First-principles data

## InTa (Pm3̄m)
PET-MAD-S 1.6 (machine-learned potential) results
energy of mixing from Ta and In in the Im-3m structure: 431.6 meV/atom